{"compound": "Cd2AsSe4F", "space_group": "#58", "method": "r2SCAN+rVV10", "E_f [eV/atom]": -0.67}